Computed values

Ti2CoGe (Pmc21) / PBEsol / volume 14.4 Å³/atom
tetragonal hafnium(IV) oxide, substitutional bismuth on the hafnium site ($\mathrm{Bi_{Hf}}$), 1 in 16 / DSH / calculated widest gap near the Fermi level 3.648 eV / calculated gap between filled and empty levels 2.037 eV / net spin moment of the cell 1 μB / largest spin moment on one atom 0.171 μB; vs lab value: undoped HfO2 (phase not stated): band gap 5.65 eV (indirect)
Pd$_2$Au$_2$Bi (100) (P4/mbm), 3.6 Å film / r2SCAN / surface energy 1.15 J/m2
Hf2PtS3Se3, neutral S vacancy (site 2 of 3) in a sheet, 27-atom cell / TM / ionization energy 5.73 eV
Ga4Si2TeSe (I-4) / HSE06 / calculated band gap 1.33 eV
CsGaBiH (P3m1) / HSE06 / calculated band gap 0.40 eV
SrPtAu$_{11}$ (P-1), neutral gold monovacancy ($\mathrm{V_{Au}}$) (site 7 of 7), 26-atom cell, from the pure elements / r2SCAN+SOC (remark: doubtful: it includes the strain energy of another functional's geometry) / defect formation energy 0.39 eV
Sn$_2$Pt$_2$SSe$_7$ (Cm) / TASK / hole mass (harmonic mean over directions) 0.490 m_e
Rb$_2$GeClBr$_3$ (Immm) / r2SCAN / volume 35.0 Å³/atom
Pd$_2$AuSn$_4$ (10-11) (R-3m), 11.2 Å film / HSE06 (remark: doubtful) / work function 4.36 eV
CaGa$_2$SiN$_4$ (100) (I-42m), 7.4 Å film / TASK / ionization energy 5.23 eV
Hf2Mn3Ga (P63/mmc) / SevenNet-l3i5 (machine-learned potential) / shear modulus (Hill average) 30.24 GPa / Young's modulus (Hill average) 85.28 GPa / elastic constant C11 214.6 GPa / elastic constant C12 112.8 GPa / elastic constant C13 138.8 GPa / elastic constant C33 215.4 GPa